When CaNiSi2O6 [C2/c] is calculated with r2SCAN+U, the crystallographic density Dx is 3.81 g cm⁻³ and the energy relative to competing phases is -15 meV per atom.

We ran r2SCAN+rVV10 on Pt3Rh2Se10 [P-3m1, trigonal] and found that its volume is 20.2 Å3/atom.